r²SCAN predicts that HfZr2Se6 (P-3m1) has an enthalpy of formation of -1.57 eV/atom.